Computed values

rock salt ZrN [Fm-3m, cubic], neutral N vacancy, N-rich limit, 32-atom supercell by LDA (remark: doubtful: it includes the strain energy of another functional's geometry) -> energy of formation 4.18 eV